Computed values

At the the study of doping limits (r²SCAN, against HSE06's band edges) level, MgP2 in Pna21 shows a p-type doping limit above the valence-band top of -0.07 eV, a n-type doping limit below the conduction-band bottom of -0.28 eV and a higher doping limit of -0.07 eV. At the r²SCAN+D4 level, AlTa4Se9 in P3m1 shows a density of 5.94 g/cm³, an energy above competing phases of 189 meV/atom and a states at Fermi level of 0.48 per eV per atom. At the RPA, on RPBE's structures level, the (10-11) surface of KAg3Au2 in P6/mmm (sites: 2) (remark: relaxed again to a volume 9% larger than its try's) shows an adsorption energy of CO in the RPA of -0.07 eV. According to the study of a defect (r²SCAN+rVV10, against HSE06's band edges, with one trapped carrier's self-interaction removed), a Na-on-Cd substitution in Be3ZnCd4S8 in P1, No. 1 has a defect's formation energy in mid-gap, under the growth that favours it of 0.10 eV. At the r2SCAN level, SnRaO3 in Pm-3m, No. 221 shows a formation energy of -2.4 eV/atom. According to r2SCAN, Fe2Al3 in C2/m has a formation energy of -0.2 eV/atom. At the r2SCAN level, GaPd2LiSe4 in P4/nmm, No. 129 shows a formation energy of -0.6 eV/atom. According to r2SCAN, GaCrMo2O8 in Immm has a formation energy of -2.2 eV/atom. According to r2SCAN, the (100) surface plane of B1 BiY (slab: large) has an adsorption energy of H by r2SCAN of 0.80 eV, an adsorption energy of CO by r2SCAN of -0.69 eV and an adsorption energy of H less that of CO by r2SCAN of 1.49 eV. At the r²SCAN+rVV10 level, Al2O3 in R-3m, No. 166 shows a formation energy of -3.1 eV/atom. In the lab, Al2O3 (phase not stated) shows a formation enthalpy of -1676 kJ/mol (298.15 K). At the r2SCAN level, Sr2Ba2As3 in I213, No. 199 shows a shear modulus of 18 GPa and a Young's modulus of 46 GPa. According to r2SCAN, Zn2AgLi3Ge2O8 in P-4, No. 81 has a density of 4.76 g/cm³, an energy above competing phases of 41 meV/atom and a cohesive energy of 4.32 eV/atom. At the r2SCAN level, NiFeP6 in C2/m, No. 12 shows a volume of 14 Å³/atom. According to r2SCAN, HfInCuS3 in Cmcm, No. 63 has a density of 5.98 g/cm³, an energy above competing phases of 41 meV/atom and a cohesive energy of 4.68 eV/atom. At the r²SCAN+U level, Cu2RaO4 in P4/mnc, No. 128 shows a formation energy of -1.3 eV/atom. According to r2SCAN, the (11-20) surface plane of Zn3BN3 in P63/mmc, No. 194 has a surface energy of 1.1 J/m2.